## low-density a-InGaZnO4 model with ρ = 5.24 g·cm⁻³, O atom (bonded to 1 In, 1 Ga and 1 Zn; 3.63 Å from the defect) at an O vacancy (charge 0; the missing O was bonded to 2 In and 2 Zn; nearest metals In at 1.8 Å, In at 2.2 Å, Zn at 2.5 Å and Zn at 2.6 Å)
r²SCAN results
remark: such values missed their lab check; a learned potential made the glass
¹⁷O C_Q: 5.06 MHz
EFG tensor asymmetry: 0.40